compound & system & method & remark & result \\
\hline
reaction Ru(acac)2(CO)2* → Ru(CH3C(O)CHC(CH2)O)(acac)(CO)2* + H* on Ru(0001) precovered with 5.0 H per nm² & 1.59 nm² cell, acac: acetylacetonate & RPBE//rev-vdW-DF2 & the search may have missed a lower arrangement of the layer; the reactant is unbound in this method, so this means little & transition-state energy relative to the adsorbed reactant 0.13 eV \\
CH$_3$C(CH)NCHCHN(ads) → CH$_3$C(C)NCHCHN(ads) + H(ads) on NiAl(110) with mixed Al/Ni termination & - & r²SCAN+rVV10//rev-vdW-DF2 & the same calculation in rev-vdW-DF2 missed its lab check & transition-state energy relative to the adsorbed reactant 0.80 eV \\
CH$_3$NH$_2$* fragmentation step giving CH$_3$* + NH$_2$* on an Mo(111) slab & - & optB88-vdW//rev-vdW-DF2 & the same calculation in rev-vdW-DF2 missed its lab check & transition-state energy relative to the adsorbed reactant 1.55 eV; transition-state energy referenced to the vapour-phase reactant 0.27 eV \\
reaction Al(dmap)(CH3)* → Al(CH3)* + dmap* on Cu(111) & dmap: 1-dimethylamino-2-propoxide & r²SCAN+rVV10//rev-vdW-DF2 & the same calculation in rev-vdW-DF2 missed its lab check; the saddle has no imaginary mode on a rigid slab; DFT didn't follow the whole path & transition-state energy relative to the adsorbed reactant 1.42 eV \\
reaction Ir(C2H4)2(acac)* → Ir(C2H4)(acac)* + C2H4* on Ir(111) & acac: acetylacetonate & optB88-vdW//rev-vdW-DF2 & the same calculation in rev-vdW-DF2 missed its lab check; it probably has a faster way to split; DFT didn't follow the whole path & transition-state energy relative to the adsorbed reactant 0.46 eV; transition-state energy referenced to the vapour-phase reactant -2.02 eV \\
reaction cyclo[CH2CH2CH2CH2CH]* → cyclo[CH2CH2CH2CHCH]* + H* on Si-terminated HfSi(210) (axes b < c < a) & - & RPBE//rev-vdW-DF2 & - & transition-state energy relative to the adsorbed reactant 0.44 eV \\
the reaction Ta(CH3)3* → Ta(CH3)2* + CH3* on N-terminated ε-TaN(10-11) & - & rev-vdW-DF2 & this method missed its lab check & transition-state energy relative to the adsorbed reactant 0.21 eV \\
cleavage of RhCl(CO)* into RhCl* and CO* on MnP-type RhSi(011) terminated by Si (axis convention b < a < c) & - & rev-vdW-DF2 & this method missed its lab check; the barrier may be far too high, as the path may not begin at the reactant's lowest pose & transition-state energy relative to the adsorbed reactant 0.98 eV \\